Within r2SCAN on r2SCAN+rVV10 geometries, a Hf atom (bonded to 4 Cl, and to 2 O of the surface) of intact adsorbed HfCl4 on bare monoclinic HfO2(-111) (coverage 0.76 per nm²) (remark: partly dissociated, with a bond stretched by over 18%) is found to have an atoms-in-molecules (AIM) charge on Hf in the ground state of 2.48 e, a QTAIM charge of Hf in the presence of the core hole, including the hole's charge of 2.50 e and a ΔN$_{Bader}$ of the adsorbate (core-hole state minus ground state, overestimates charge transfer) of 0.42.